{"formula": "LiIrS2", "sg": "#164", "xc": "LDA (VWN)", "remark": "doubtful", "electron effective mass [m₀]": 0.41}
{"formula": "AgAlCOCl4", "sg": "P-1", "xc": "DFT-LDA", "remark": "doubtful", "electron effective mass [m₀]": 5.31}
{"formula": "BaSrHgP2", "sg": "#36", "xc": "r²SCAN", "electron effective mass [m₀]": 0.19}
{"formula": "Ag2B2Te3Se", "sg": "#5", "xc": "MGGAC", "electron effective mass [m₀]": 0.34}
{"formula": "H2InI2Br3", "sg": "#1", "xc": "r²SCAN+D4", "electron effective mass [m₀]": 0.79}
{"formula": "AgCaAsS4", "sg": "I-4", "xc": "mBJ", "remark": "doubtful", "electron effective mass [m₀]": 1.12}
{"formula": "C3BrN", "sg": "#11", "xc": "vdW-DF3-opt1", "remark": "doubtful: it relaxed to a cell whose proportions differ from the given one's by over 8%", "electron effective mass [m₀]": 0.91}
{"formula": "Al4PAs2Sb", "sg": "#115", "xc": "HISS", "electron effective mass [m₀]": 0.31}
{"formula": "Sc3In3GaN7", "sg": "#160", "xc": "HSE", "electron effective mass [m₀]": 0.45}
{"formula": "Ca2AuP", "sg": "#160", "xc": "TASK", "electron effective mass [m₀]": 0.51}
{"formula": "Hf2Se4Br3Cl", "sg": "P1", "xc": "HSE06+D3(BJ)", "remark": "doubtful", "electron effective mass [m₀]": 1.48}
{"formula": "SrZnP", "sg": "#12", "xc": "PBEsol+D3(BJ)", "electron effective mass [m₀]": 0.48}
{"formula": "ZnCd3SSe2Te", "sg": "#1", "xc": "GGA-PBEsol", "electron effective mass [m₀]": 0.07}
{"formula": "AgH4MoNO4", "sg": "#82", "xc": "DFT-LDA", "electron effective mass [m₀]": 0.89}
{"formula": "GaAlTe2", "sg": "#187", "xc": "vdW-DF2", "electron effective mass [m₀]": 0.08}
{"formula": "CdPbBr6", "sg": "#148", "xc": "GGA-PBEsol", "remark": "doubtful: the gap is so narrow that the bands may be inverted", "electron effective mass [m₀]": 0.16}
{"formula": "Sr2CaI6", "sg": "#189", "xc": "r²SCAN", "electron effective mass [m₀]": 0.47}
{"formula": "Cd2MgS2Te", "sg": "#44", "xc": "DFT-LDA", "electron effective mass [m₀]": 0.13}
{"formula": "SrCaNCl", "sg": "R3m", "xc": "HLE17", "electron effective mass [m₀]": 0.70}
{"formula": "BiSbTe2Cl2", "sg": "#6", "xc": "r²SCAN+D3(BJ)", "electron effective mass [m₀]": 0.20}
{"formula": "Mg3CdAt8", "sg": "#121", "xc": "DFT-LDA", "electron effective mass [m₀]": 0.15}
{"formula": "Hg2SiTe4", "sg": "#121", "xc": "DFT-LDA", "electron effective mass [m₀]": 0.11}
{"formula": "BaSrScAsO6", "sg": "F-43m", "xc": "GGA-PBEsol", "electron effective mass [m₀]": 0.56}
{"formula": "In4SeS3", "sg": "#6", "xc": "HSE06+D3(BJ)", "electron effective mass [m₀]": 0.16}
{"formula": "HgPbS", "sg": "#31", "xc": "HLE16", "electron effective mass [m₀]": 0.46}
{"formula": "Li2YSbTe2Se2", "sg": "#10", "xc": "r²SCAN", "remark": "doubtful", "electron effective mass [m₀]": 0.32}
{"formula": "SrMg3S4", "sg": "#65", "xc": "GLLB-SC", "electron effective mass [m₀]": 0.39}
{"formula": "Al2CO", "sg": "I-42d", "xc": "GGA-PBEsol", "electron effective mass [m₀]": 0.37}
{"formula": "Mg4CdZnO6", "sg": "#10", "xc": "GGA-PBEsol", "electron effective mass [m₀]": 0.29}
{"formula": "YLiSTe", "sg": "#166", "xc": "r²SCAN+D3(BJ)", "electron effective mass [m₀]": 1.20}
{"formula": "PbBe4SSe4", "sg": "I-4m2", "xc": "EV93", "remark": "doubtful", "electron effective mass [m₀]": 1.90}
{"formula": "CuAgGa4As2S4", "sg": "#21", "xc": "TASK", "electron effective mass [m₀]": 0.18}